| Compound | Method | Remark | Site-to-site standard deviation of the +1/-1 thermodynamic transition level [eV] | std. dev. of ε(+1/-1) across sites, each charge state taken after any hop to lower energy [eV] |
|---|---|---|---|---|
| interstitial H in amorphous Ga-Zn oxide (Ga:Zn = 1:5) | DD-PBE0 | a learned potential made the glass; not checked against measurements; some of its traps are shallow in r2SCAN, and may ionise in a larger cell | 0.20 | 0.21 |